Crystal & Space group & Case & Functional & Remark & Result \\
\hline
Au$_2$CoZn$_5$ & - & (100) film, ≈8-Å-thick layer with the outermost Au substituted by Ag, indices in the ordered crystal's lattice basis & HSE06 hybrid DFT & - & electronic density of states near the Fermi level (within about 0.2 eV) 0.284 states/eV per atom; spin polarization near E$_F$ -12.87 %; largest on-site spin moment 1.847 Bohr magnetons \\
Y7Pt2Se2 & Imm2 & (010) surface, 15.1 Å film & optB88-vdW & - & electronic density of states near the Fermi level (within about 0.2 eV) 1.018 states/eV per atom \\
Nb6Ni7 & R-3m & (10-11) surface, 8.2 Å film & r2SCAN meta-GGA & - & electronic density of states near the Fermi level (within about 0.2 eV) 1.102 states/eV per atom \\
TiCoGe2 & P4/nmm & (100) surface, 3.7 Å film & DFT-LDA & doubtful & electronic density of states near the Fermi level (within about 0.2 eV) 0.649 states/eV per atom \\
(10$\bar{1}$1)-oriented AlGa$_8$Pd$_6$ surface & No. 148 & film thickness 11.7 Å & HISS & - & electronic density of states near the Fermi level (within about 0.2 eV) 0.260 states/eV per atom \\
LaCo2Ga5 & Immm & (100) surface, 9.9 Å film & GGA-PBEsol & - & electronic density of states near the Fermi level (within about 0.2 eV) 0.649 states/eV per atom \\
Mo2GaC MAX phase & P63/mmc & (10-10) surface, 7.9 Å film & r2SCAN meta-GGA & - & electronic density of states near the Fermi level (within about 0.2 eV) 0.745 states/eV per atom \\
CoFe$_4$Mn$_2$ & No. 160 & - & r2SCAN meta-GGA & - & electronic density of states near the Fermi level (within about 0.2 eV) 0.681 states/eV per atom; spin polarization near E$_F$ -56.25 %; largest on-site spin moment 3.564 Bohr magnetons \\
Ni$_3$Rh$_2$ & - & (0001) film, approximately 10 Å thick, {111} in cubic notation & GGA-PBEsol & - & electronic density of states near the Fermi level (within about 0.2 eV) 1.699 states/eV per atom; spin polarization near E$_F$ -39.22 %; largest on-site spin moment 0.871 Bohr magnetons \\
(001)-oriented Ru$_4$ScSn$_6$ surface & No. 121 & film thickness 14.6 Å & r2SCAN meta-GGA & - & electronic density of states near the Fermi level (within about 0.2 eV) 0.463 states/eV per atom \\
(11$\bar{2}$0)-oriented CHfNZr surface & No. 156 & film thickness 4.8 Å & r2SCAN+SOC & - & electronic density of states near the Fermi level (within about 0.2 eV) 0.526 states/eV per atom \\
(010)-oriented Mo$_3$NbTi$_2$ surface & No. 38 & film thickness 8.7 Å & r2SCAN+SOC & - & electronic density of states near the Fermi level (within about 0.2 eV) 1.219 states/eV per atom \\
AlCaSiZn$_2$ & - & (100) film, film thickness ca. 12 Å, Miller indices {100} in the underlying tetragonal lattice, Sr substitution at the outermost Ca positions & HSEsol+SOC & - & electronic density of states near the Fermi level (within about 0.2 eV) 0.293 states/eV per atom \\
Al$_3$Ge$_2$Mg$_3$Zn & No. 189 & - & GGA-PBEsol & - & electronic density of states near the Fermi level (within about 0.2 eV) 0.250 states/eV per atom \\
SbSc$_2$Te & No. 194 & - & HSE12s & - & electronic density of states near the Fermi level (within about 0.2 eV) 0.490 states/eV per atom \\
AgHf & - & (001) film, thickness ≈ 13 Å, Zr substituted for the outermost Hf & v2-sregTM & - & electronic density of states near the Fermi level (within about 0.2 eV) 1.012 states/eV per atom \\
(010)-oriented AsBiRu surface & No. 14 & film thickness 12.9 Å & HSE06 hybrid DFT & - & electronic density of states near the Fermi level (within about 0.2 eV) 0.383 states/eV per atom \\
(100)-oriented Cu$_4$Pt$_5$ surface & No. 139 & film thickness 12.1 Å & HSE06 hybrid DFT & - & electronic density of states near the Fermi level (within about 0.2 eV) 0.491 states/eV per atom \\
AuC$_2$Cr$_4$Ge & No. 187 & - & GGA-PBEsol & - & electronic density of states near the Fermi level (within about 0.2 eV) 0.959 states/eV per atom; G$_H$ 88.29 GPa; aggregate Young's modulus Y (VRH) 233.9 GPa; single-crystal elastic constant C11 354.2 GPa; single-crystal elastic constant C12 150.8 GPa; single-crystal elastic constant C13 158.8 GPa \\
Au$_2$CaSi$_2$ & - & (100) film, thickness ≈ 11 Å, Cu substituted for the outermost Au & HSE06 hybrid DFT & - & electronic density of states near the Fermi level (within about 0.2 eV) 0.335 states/eV per atom \\
Fe$_3$MnNi$_2$ & No. 99 & - & GGA-PBEsol & - & electronic density of states near the Fermi level (within about 0.2 eV) 1.190 states/eV per atom; spin polarization near E$_F$ -45.91 %; largest on-site spin moment 3.047 Bohr magnetons \\
(110)-oriented Ru$_4$Ta$_5$W surface & No. 123 & film thickness 9.0 Å & SOGGA & - & electronic density of states near the Fermi level (within about 0.2 eV) 0.690 states/eV per atom \\
(100)-oriented IST surface & No. 71 & film thickness 8.6 Å & HSE06 hybrid DFT & - & electronic density of states near the Fermi level (within about 0.2 eV) 0.224 states/eV per atom \\
(100)-oriented BiCoLa$_3$ surface & No. 140 & film thickness 14.9 Å & WC & - & electronic density of states near the Fermi level (within about 0.2 eV) 0.775 states/eV per atom \\
Ge$_6$Ta$_2$Ti & - & (001) film, approximately 14 Å in thickness, {0001}-oriented in the parent hexagonal frame, niobium in place of the outermost tantalum & GGA-PBEsol & - & electronic density of states near the Fermi level (within about 0.2 eV) 0.701 states/eV per atom \\
C$_2$TaZr & - & (010) film, thickness ≈ 9 Å, Mo substituted for the outermost Ta & GAM & - & electronic density of states near the Fermi level (within about 0.2 eV) 0.340 states/eV per atom \\
AsCNbZr & No. 164 & - & r2SCAN meta-GGA & - & electronic density of states near the Fermi level (within about 0.2 eV) 0.192 states/eV per atom \\
(10$\bar{1}$0)-oriented BaGaPd$_2$ surface & No. 194 & film thickness 3.8 Å & r2SCAN meta-GGA & - & electronic density of states near the Fermi level (within about 0.2 eV) 0.563 states/eV per atom \\
ZrMn2B2 & I4/mmm & (100) surface, 8.4 Å film & HISS & - & electronic density of states near the Fermi level (within about 0.2 eV) 0.347 states/eV per atom; spin polarization near E$_F$ 8.86 %; largest on-site spin moment 4.082 Bohr magnetons \\
(100)-oriented PdSnZr surface & No. 62 & film thickness 13.0 Å & HSE06 hybrid DFT & - & electronic density of states near the Fermi level (within about 0.2 eV) 0.339 states/eV per atom \\
LaRh2SbAs & P4/nmm & - & HSE06 hybrid DFT & - & electronic density of states near the Fermi level (within about 0.2 eV) 0.404 states/eV per atom \\
Ru3PtGeSi3 & - & (110) film, thickness of about 11 Å, with substitution of the outermost Si by Pb & HSE06 hybrid DFT & doubtful & electronic density of states near the Fermi level (within about 0.2 eV) 0.285 states/eV per atom \\